Computed values

Compound & Space group & Functional & σ_abs/V for a small spherical nanoparticle in water at λ = 400–700 nm [μm²/μm³] & σ_abs/V for a small spherical nanoparticle in water at λ = 700–1350 nm [μm²/μm³] \\
\hline
La₂RuPt₃Ga₄ & P4̄m2, tetragonal & r²SCAN & 19 & 5.4 \\